Calculated properties

amorphous SiC:H (73 at.% Si, 16 at.% C and 11 at.% H, 2.440 g/cc) | r²SCAN+rVV10 (remark: a learned potential made the glass) | Young's modulus: 143 GPa | mean bond length: 2.194 Å | formation energy: 0.215 eV/atom | pressure: 0.65 GPa
amorphous Hf$_{20.2}$Y$_{14.5}$Zr$_{3.4}$O$_{47.6}$N$_{14.2}$ | r²SCAN+rVV10 (remark: a learned potential made the glass) | density: 7.616 g/cm³ | Young's modulus: 128 GPa | mean coordination of the cations: 6.08 | mean bond length: 2.197 Å | formation energy: -3.28 eV/atom